Simulation summary

Within PBEsol, the band of the torsion of OH bonded to Si (one mode per cell) at the reacting site after the step O-H* + Mo(NtBu)2(NMe2)2 → O-Mo(NtBu)2(NMe2)* + HNMe2 on low-cristobalite SiO$_2$(101) (single-silanol coverage: 4.9 nm⁻²) (1.6 nm² per periodic cell) (remark: not checked against measurements; the product may have lower forms; rough, from few k-points) is found to have an infrared intensity (per cell, summed over both in-plane directions) of 3.5 km/mol.
Within r2SCAN+rVV10, the band of the rock of NH2 bonded to two Si (one mode per cell) at the reacting site before the step N-MoF5* + NH3 → N-MoF4(NH2)* + HF (earlier: MoF6 binds at N-H and loses F as HF; one surface proton had also moved) on β-Si3N4(0001) with 6.0 NH2 and 6.0 NH per nm² (1.5 nm² cell) (remark: not checked against measurements; less sure, as it couples to atoms that were held) is found to have an infrared intensity (per cell, field normal to the surface) of 1.7 km/mol.
The band of the rock of CH3 bonded to C (mixed with the rock of CH3 bonded to N; C-C stretch of CH3 bonded to C; the highest in wavenumber of 3 such; 4 modes per cell) at the reacting site after the step O-H* + Hf(NEtMe)4 → O-Hf(NEtMe)3* + HNEtMe on OH/H-terminated Si(100)-(2×1) (one of each per dimer, all OH on the same side of the dimer row) (1.2 nm² per periodic cell) was studied in PBEsol (remark: not checked against measurements; the product may have lower forms), where its infrared intensity (per cell, field normal to the surface) equals 1.4 km/mol.
The band of the O-H stretch of OH bonded to two Al (the higher in wavenumber of 2 such; 3 modes per cell) at the reacting site before the step O-H* + SiMe3Cl → O-SiMe3* + HCl on hydroxylated alpha-Al$_2$O$_3$ (0001) carrying 15.3 × 10¹⁴ bridging OH/cm² (1.4 nm² per periodic cell) was studied in HSE06-D3(BJ) (remark: not checked against measurements), where its infrared intensity (per cell, field normal to the surface) equals 52 km/mol.